Computed values

ordered Zr0.75Ti0.25N (No. 65), spin-orbit: if heavy
functional: phonons alone in r2SCAN, at 300 K
phonon-limited resistivity at 300 K in r2SCAN, with any correction for spin-orbit coupling: 20.16 μΩ cm
mean free path of electrons at 300 K in r2SCAN, with any correction for spin-orbit coupling: 3.6 nm

Sc4GeTe3 (C2/m), spin-orbit: if heavy
functional: the Boltzmann equation for a metal (on r2SCAN's electron-phonon coupling, with PBEsol's spin-orbit correction)
phonon-limited resistivity at 300 K in r2SCAN, with any correction for spin-orbit coupling: 36.57 μΩ cm
phonon-limited resistivity at 300 K along the best direction in r2SCAN, with any correction for spin-orbit coupling: 31.73 μΩ cm
ratio of the highest to the lowest resistivity by direction in r2SCAN, with any correction for spin-orbit coupling: 1.35
mean free path of electrons at 300 K in r2SCAN, with any correction for spin-orbit coupling: 6.1 nm
Drude lifetime of the electrons at 300 K in r2SCAN, with any correction for spin-orbit coupling: 13.5 fs
resistivity at 300 K of a square wire 8 nm wide in r2SCAN, with any correction for spin-orbit coupling: 56.4 μΩ cm

La2Y2Rh3 (C2/m), spin-orbit: if heavy
functional: phonons alone in r2SCAN, at 300 K
phonon-limited resistivity at 300 K in r2SCAN, with any correction for spin-orbit coupling: 56.59 μΩ cm
mean free path of electrons at 300 K in r2SCAN, with any correction for spin-orbit coupling: 3.8 nm

Y3Mg2Ru (No. 123), spin-orbit: if heavy
functional: phonons alone in r2SCAN, at 300 K
phonon-limited resistivity at 300 K in r2SCAN, with any correction for spin-orbit coupling: 29.00 μΩ cm
mean free path of electrons at 300 K in r2SCAN, with any correction for spin-orbit coupling: 8.7 nm

Sc2TaC2 (P-3m1), spin-orbit: if heavy
functional: the Boltzmann equation for a metal (on r2SCAN's electron-phonon coupling, with PBEsol's spin-orbit correction)
phonon-limited resistivity at 300 K in r2SCAN, with any correction for spin-orbit coupling: 16.96 μΩ cm
phonon-limited resistivity at 300 K along the best direction: 12.28 μΩ cm
ratio of the highest to the lowest resistivity by direction: 5.80
mean free path of electrons at 300 K in r2SCAN, with any correction for spin-orbit coupling: 10.8 nm
Drude lifetime of the electrons at 300 K in r2SCAN, with any correction for spin-orbit coupling: 18.1 fs
resistivity at 300 K of a square wire 8 nm wide in r2SCAN, with any correction for spin-orbit coupling: 24.5 μΩ cm

Ti2AlN MAX phase, spin-orbit: if heavy
functional: phonons alone in r2SCAN, at 300 K
phonon-limited resistivity at 300 K in r2SCAN, with any correction for spin-orbit coupling: 17.92 μΩ cm
mean free path of electrons at 300 K in r2SCAN, with any correction for spin-orbit coupling: 8.3 nm

Pd2PtAg (R-3m), spin-orbit: if heavy
functional: the Boltzmann equation for a metal (on r2SCAN's electron-phonon coupling, with PBEsol's spin-orbit correction)
phonon-limited resistivity at 300 K in r2SCAN, with any correction for spin-orbit coupling: 13.50 μΩ cm
phonon-limited resistivity at 300 K along the best direction: 12.27 μΩ cm
ratio of the highest to the lowest resistivity by direction: 1.37
mean free path of electrons at 300 K in r2SCAN, with any correction for spin-orbit coupling: 7.7 nm
Drude lifetime of the electrons at 300 K in r2SCAN, with any correction for spin-orbit coupling: 11.1 fs
resistivity at 300 K of a square wire 8 nm wide in r2SCAN, with any correction for spin-orbit coupling: 18.8 μΩ cm

Sr2Cu5Al5 (Cmmm), spin-orbit: if heavy
functional: phonons alone in r2SCAN, at 300 K
phonon-limited resistivity at 300 K in r2SCAN, with any correction for spin-orbit coupling: 17.13 μΩ cm
mean free path of electrons at 300 K in r2SCAN, with any correction for spin-orbit coupling: 8.9 nm

Ca3ScPd4 (No. 47), spin-orbit: if heavy
functional: phonons alone in r2SCAN, at 300 K
phonon-limited resistivity at 300 K in r2SCAN, with any correction for spin-orbit coupling: 10.15 μΩ cm
mean free path of electrons at 300 K in r2SCAN, with any correction for spin-orbit coupling: 19.3 nm

AlHf3N2 (No. 194), spin-orbit: if heavy
functional: the Boltzmann equation for a metal (on r2SCAN's electron-phonon coupling, with PBEsol's spin-orbit correction)
phonon-limited resistivity at 300 K in r2SCAN, with any correction for spin-orbit coupling: 54.31 μΩ cm
phonon-limited resistivity at 300 K along the best direction: 49.01 μΩ cm
ratio of the highest to the lowest resistivity by direction: 1.41
mean free path of electrons at 300 K in r2SCAN, with any correction for spin-orbit coupling: 5.2 nm
Drude lifetime of the electrons at 300 K in r2SCAN, with any correction for spin-orbit coupling: 11.9 fs
resistivity at 300 K of a square wire 8 nm wide in r2SCAN, with any correction for spin-orbit coupling: 67.3 μΩ cm

SrPd4As2 (No. 65), spin-orbit: if heavy
functional: phonons alone in r2SCAN, at 300 K
phonon-limited resistivity at 300 K in r2SCAN, with any correction for spin-orbit coupling: 48.54 μΩ cm
mean free path of electrons at 300 K in r2SCAN, with any correction for spin-orbit coupling: 3.9 nm

La3NiGa (No. 26), spin-orbit: if heavy
functional: phonons alone in r2SCAN, at 300 K
phonon-limited resistivity at 300 K in r2SCAN, with any correction for spin-orbit coupling: 286.73 μΩ cm
mean free path of electrons at 300 K in r2SCAN, with any correction for spin-orbit coupling: 0.9 nm